First-principles data

PBEsol gives the neutral Ge vacancy (next to 3 Mo, 5 Si and 2 W) in WMo2Ge3Si3 (#8) (27-atom simulation cell) an electronic DOS in a window of about ±0.4 eV centered on the Fermi energy of 0.384 states/eV per atom.